Computed values

According to r2SCAN meta-GGA, B substituting for Si (site 2 of 3) in ZnSi3O7 in Cc (1 in 12) has a lattice constant a of 6.886 Å, a lattice constant b of 7.827 Å, a lattice constant c of 9.077 Å, a mean distance from the doped site to its 4 nearest neighbours of 1.495 Å and a change in volume per atom of -2.114 %.